tetragonal Ca-Co-Ni compound CaCo2Ni2 (I4/mmm) / r²SCAN / net magnetic moment μ: 0.97 μB/atom
monoclinic barium aluminum nitride (Ba3AlN3) (P21/c), temperature: 300 / Boltzmann equation in r2SCAN / lattice thermal conductivity (κxx + κyy + κzz)/3 at 300 K (r2SCAN, BTE): 1.73 W/(m K) / r2SCAN BTE phonon thermal conductivity κph in the direction of poorest heat conduction at 300 K: 1.36 W/(m K) / κL,max/κL,min at 300 K (r2SCAN, BTE): 1.48 / average phonon linewidth-to-frequency ratio at 300 K from the Boltzmann transport equation with r2SCAN: 2.72 % / relative coherence contribution to the lattice thermal conductivity at 300 K (BTE, r2SCAN): 19.67 %
cubic sodium calcium nickel hydride (NaCaNi2H6) (Fm-3m) / GGA-PBEsol / bulk modulus B0: 97 GPa
cubic Sc-Tc-Co compound Sc2TcCo (311) (Fm-3m) / r2SCAN+rVV10 / surface formation energy: 1.83 J/m2
MgGa2Te4 (R-3m) / HSE06+D3 / calculated bandgap energy: 0.78 eV
trigonal titanium tantalum carbide (TiTa13C7) (P3) / HSE06, intrinsic part, bands filled at 300 K / HSE06 SHC: -1374 ħ/e S/cm
tetragonal Ti-Os compound Ti4Os3 (I4/mmm) / r²SCAN / net magnetic moment μ: 0.00 μB/atom
cubic Zr-Zn compound Zr3Zn (Pm-3m) / GGA-PBEsol / shear modulus G: 50 GPa / E: 129 GPa